Simulation summary

Al-doped rutile TiO2 with 2 Al replacing Ti and 1 O vacancy per 8 formula units, most energetically favorable configuration examined, (101) film with -1% biaxial misfit strain, symmetry P1, ideal rutile parent-cell axes
functional: LDA
remark: not checked against measurements
cell parameter a: 4.482 angstrom
b: 4.459 angstrom
c-axis length: 2.935 angstrom
formula unit volume Vfu: 29.31 Å^3
largest departure of a unit-cell angle from 90°: 1.7 degrees

wurtzite AlN with Mg on 16.7% of the cation sites and Zr on 16.7% of the cation sites, (0001) film at 0% biaxial strain, one quasi-random Al32Mg8Zr8N48 cell
functional: LDA
remark: not checked against measurements
unit-cell parameter a: 3.226 angstrom
unit-cell parameter c: 4.985 angstrom